Computed values

crystal & space group & case & method & remark & result \\
\hline
MgZrCo & #63 & neutral vacant Zr site (Va$_{\mathrm{Zr}}$), 36 atoms per supercell & DFT (PBEsol) & doubtful & net magnetic moment of the simulation cell (spin only) 1.862 Bohr magnetons \\
Tl$_3$FeCl$_5$ & #69 & Mn-for-Tl substitution (Mn$_{\mathrm{Tl}}$) (9-fold site), 1/12 substitution & PBEsol+SOC & - & net magnetic moment of the simulation cell (spin only) 19.99 Bohr magnetons; largest local spin magnetic moment μ$_{spin}$ 4.258 Bohr magnetons; largest orbital moment magnitude on any atom 0.181 Bohr magnetons \\
copper(II) molybdate-III & #2 & Ge-for-O substitution (Ge$_{\mathrm{O}}$) (next to 2 Cu and 1 Mo), 1/16 substitution & HSE06 hybrid DFT & not the ground state & net magnetic moment of the simulation cell (spin only) 0.000 Bohr magnetons; largest local spin magnetic moment μ$_{spin}$ 0.002 Bohr magnetons \\
Mg$_3$MoO$_6$ & #146 & Li-for-Mg substitution (Li$_{\mathrm{Mg}}$) (site 1 of 3), 1/21 substitution & r²SCAN+D3(BJ)-ATM & - & net magnetic moment of the simulation cell (spin only) 1 Bohr magnetons; largest local spin magnetic moment μ$_{spin}$ 0.195 Bohr magnetons \\
Na$_2$MgAlF$_7$ & #74 & neutral vacant F site (Va$_{\mathrm{F}}$) (next to 1 Al), 44 atoms per supercell & r2SCAN meta-GGA & - & net magnetic moment of the simulation cell (spin only) 1 Bohr magnetons; largest local spin magnetic moment μ$_{spin}$ 0.046 Bohr magnetons \\
SrAlNbO$_5$ & #15 & Cd-for-Al substitution (Cd$_{\mathrm{Al}}$), 1/4 substitution & r2SCAN meta-GGA & - & net magnetic moment of the simulation cell (spin only) 1 Bohr magnetons; largest local spin magnetic moment μ$_{spin}$ 0.237 Bohr magnetons \\
Cs$_2$V$_5$O$_{13}$ & #107 & Cl-for-O substitution (Cl$_{\mathrm{O}}$) (site 4 of 4), 1/26 substitution & r2SCAN meta-GGA & - & net magnetic moment of the simulation cell (spin only) 3 Bohr magnetons; largest local spin magnetic moment μ$_{spin}$ 0.788 Bohr magnetons \\
NbMoCoAl$_9$ & #149 & neutral antisite Nb on the Al sublattice (Nb$_{\mathrm{Al}}$) (site 1 of 4), 36 atoms per supercell & DFT (PBEsol) & doubtful & net magnetic moment of the simulation cell (spin only) 0.850 Bohr magnetons \\
cubic BaSnO3 & Pm-3m & Ga substituting for Sn, 1 in 8 & r2SCAN meta-GGA & doubtful & net magnetic moment of the simulation cell (spin only) 0.331 Bohr magnetons; largest local spin magnetic moment μ$_{spin}$ 0.032 Bohr magnetons \\
orthorhombic BaH$_4$P$_2$O$_8$ & - & neutral vacant H site (Va$_{\mathrm{H}}$) (site 2 of 2), 60 atoms per supercell & PBEsol+D3(BJ) & - & net magnetic moment of the simulation cell (spin only) 1 Bohr magnetons; largest local spin magnetic moment μ$_{spin}$ 0.402 Bohr magnetons \\
Cs2SbSnH & P-1 & Ti substituting for Sb, 1 in 6 & DFT-LDA & doubtful: the moment doesn't fit the electron count, so bands are partly filled on this k-mesh & net magnetic moment of the simulation cell (spin only) 1.111 Bohr magnetons; largest local spin magnetic moment μ$_{spin}$ 1.144 Bohr magnetons \\
KAgCl3 & C2/c & neutral Ag vacancy, 30-atom cell & vdW-DF & doubtful & net magnetic moment of the simulation cell (spin only) 1 Bohr magnetons; largest local spin magnetic moment μ$_{spin}$ 0.151 Bohr magnetons \\
Cs$_3$CoCl$_5$ & #140 & neutral Li at an interstitial site (Li$_{\mathrm{i}}$), 36 atoms per supercell & r²SCAN+rVV10 & - & net magnetic moment of the simulation cell (spin only) 11 Bohr magnetons; largest local spin magnetic moment μ$_{spin}$ 2.514 Bohr magnetons \\
rhombohedral RbLi₂BiCl₆ (rubidium lithium bismuth chloride) & R3̄ & point defect Si_Bi, 1 out of 4 & r2SCAN meta-GGA & - & net magnetic moment of the simulation cell (spin only) 1 Bohr magnetons; largest local spin magnetic moment μ$_{spin}$ 0.383 Bohr magnetons \\
Sc$_4$InN$_5$ & #166 & neutral vacant Sc site (Va$_{\mathrm{Sc}}$) (site 1 of 2), 30 atoms per supercell & DFT (PBEsol) & - & net magnetic moment of the simulation cell (spin only) 0.948 Bohr magnetons; largest local spin magnetic moment μ$_{spin}$ 0.083 Bohr magnetons \\
SiGe2N4 & P21/m & Ga substituting for Ge (site 2 of 2), 1 in 8 & DFT (PBEsol) & doubtful: the cell isn't fully relaxed & net magnetic moment of the simulation cell (spin only) 0.677 Bohr magnetons; largest local spin magnetic moment μ$_{spin}$ 0.158 Bohr magnetons \\
chalcopyrite CuBS$_2$ & - & Ni-for-Cu substitution (Ni$_{\mathrm{Cu}}$), 1/8 substitution & DFT-LDA & - & net magnetic moment of the simulation cell (spin only) 0.998 Bohr magnetons; largest local spin magnetic moment μ$_{spin}$ 0.603 Bohr magnetons \\
ScGeSb$_3$Te$_7$ & #156 & neutral antisite Ge on the Te sublattice (Ge$_{\mathrm{Te}}$) (site 2 of 7), 36 atoms per supercell & DFT-LDA & - & net magnetic moment of the simulation cell (spin only) 0.034 Bohr magnetons; largest local spin magnetic moment μ$_{spin}$ 0.004 Bohr magnetons \\
Sr2V2O7 & P-1 & neutral O vacancy (site 1 of 7), 44-atom cell & DFT (PBEsol) & - & net magnetic moment of the simulation cell (spin only) 2 Bohr magnetons; largest local spin magnetic moment μ$_{spin}$ 0.509 Bohr magnetons \\
CsScTl2Cl6 & R3 & neutral Cl vacancy (site 2 of 2), 30-atom cell & EV93 & - & net magnetic moment of the simulation cell (spin only) 1.001 Bohr magnetons; largest local spin magnetic moment μ$_{spin}$ 0.317 Bohr magnetons \\
VNCl$_4$ & #2 & neutral vacant N site (Va$_{\mathrm{N}}$), 36 atoms per supercell & r²SCAN+D3(BJ) & - & net magnetic moment of the simulation cell (spin only) 1 Bohr magnetons; largest local spin magnetic moment μ$_{spin}$ 0.969 Bohr magnetons \\
cubic intermetallic NbWMn₄ & F4̄3m & point defect Mo_W, 1 out of 4 & r2SCAN meta-GGA & doubtful & net magnetic moment of the simulation cell (spin only) 26.12 Bohr magnetons \\
SnClBr & Pnma & neutral Br vacancy, 24-atom cell & r²SCAN+rVV10 & - & net magnetic moment of the simulation cell (spin only) 1 Bohr magnetons; largest local spin magnetic moment μ$_{spin}$ 0.140 Bohr magnetons \\
BaMnP$_2$O$_7$ & #2 & neutral vacant P site (Va$_{\mathrm{P}}$) (site 1 of 2), 44 atoms per supercell & DFT (PBEsol) & - & net magnetic moment of the simulation cell (spin only) 15 Bohr magnetons; largest local spin magnetic moment μ$_{spin}$ 3.328 Bohr magnetons \\